With r2SCAN, we obtain for Sc3RuLi2 in #123 (remark: doubtful) a magnetization M of 0.18 Bohr magnetons per atom.